crystal	space group	case	method	remark	result
BiGaSeO₆	P312, No. 149	-	r2SCAN+D3(BJ)	-	lowest zone-centre optic mode frequency (negative when imaginary) 99.98 cm^-1; relative permittivity ε_r (electronic contribution, averaged over directions) 4.986; mean long-wavelength refractive index 2.233; signed birefringence (n_ε − n_ω) 0.039
ordered Cs₀.₇₅Rb₀.₂₅AsH	P1, No. 1	at 1 GPa	r²SCAN	without LO-TO splitting	maximum zone-center phonon frequency (no LO-TO splitting) 2026 cm^-1